First-principles data

With r2SCANh, we obtain for hexagonal CmCl$_{3}$ (P6$_{3}$/m) (+2.4% [11$\bar{2}$0]/[1$\bar{1}$00] shear strain) a largest spin moment on one atom of 6.558 μB.

Calculations on orthorhombic HfLaNO$_{2}$ (Pmma) (7.5 GPa) with r2SCAN yield a longest distance from N to its first shell of neighbours of 2.032 Å and a change in volume of -3.648 %.

Experimentally, TiS3 (P21/m) has a band gap of 1.3 eV. With HSE06+D3(BJ), we obtain for orthorhombic titanium trisulphide (Cmcm) a calculated band gap of 1.0 eV.

Calculations on hexagonal Ga$_{2}$AgMg$_{6}$ (P$\bar{6}$2m) with HISS yield a volume of 20 Å³/atom.

Experiment gives unstrained ZnO (P63mc) an electron mass of 0.26 m_e (average over directions if wurtzite). With LDA, we obtain for wurtzite ZnO (P63mc) (+1.5% shear strain between [11-20] and [1-100]) a mean electron effective mass of 0.15 m_e.

With r2SCAN+D3(BJ), we obtain for orthorhombic ordered NbW$_{0.5}$Mo$_{0.5}$Se$_{4}$ (Pmm2) (under uniaxial strain of +2.25% in the [100] direction, other dimensions fixed) a mean distance to the nearest neighbour of 2.561 Å, a shortest distance from Nb to its first shell of neighbours of 2.579 Å and a longest distance from Nb to its first shell of neighbours of 2.592 Å.

With PBEsol+DMFT, we obtain for orthorhombic Fe$_{2}$Sr$_{3}$O$_{5}$ (Cmmm) a calculated band gap of 1.5 eV.

With r2SCAN, we obtain for triclinic CdAg$_{2}$GeTe$_{3}$S (P1) (P1-ordered, unlike-pair fraction 50%) a formation energy of -0.2 eV/atom.

With HSE06, we obtain for trigonal Al$_{5}$InAsSb$_{5}$ (P3m1) (remark: doubtful: it includes the strain energy of another functional's geometry) a formation energy of -0.3 eV/atom.

Calculations on MnFeCo2Si2 (Pmc21) with PBEsol yield a net magnetic moment of 0.9 μB/atom.

Calculations on trigonal MgCa$_{2}$BaSi$_{2}$O$_{8}$ (P$\bar{3}$m1) with HSE06 yield a calculated band gap of 6.6 eV.

With r2SCAN, we obtain for rhombohedral VAu$_{3}$SSe$_{3}$ (R3m) a bulk modulus of 35 GPa.

With HSE06, we obtain for orthorhombic Co$_{6}$FePt (Cmmm) a net magnetic moment of 2.0 μB/atom.

With r2SCANh, we obtain for CsInVCl6 (P312) (spins up-up-down-down) a calculated band gap of 2.2 eV.

With rVV10, we obtain for triclinic C$_{10}$H$_{6}$Cl$_{2}$N$_{2}$S$_{2}$ (P$\bar{1}$) (2 GPa) a hole mass (harmonic mean over directions) of 4.244 m_e.

With r2SCAN, we obtain for TaTi3Co12 (Immm) (remark: doubtful) a lattice constant a of 4.982 Å, a lattice constant b of 7.694 Å, a lattice constant c of 9.970 Å, a density of 8.967 g/cm³, a mean distance to the nearest neighbour of 2.478 Å and a shortest distance from Ti to its first shell of neighbours of 2.469 Å.